DFT results

MACE-MPA-0 (machine-learned potential) run on Al3Mo13 (Amm2) (remark: without LO-TO splitting) finished: top zone-centre optical mode = 295 cm^-1